Calculated properties

Formula & Symmetry & System & Method & Remark & Surface energy [J/m2] \\
\hline
C2HfN2Nb3 (0 1 0) surface & No. 8 & slab thickness = 6.1 Å & HISS & doubtful: it includes the strain energy of another functional's geometry & 3.06 \\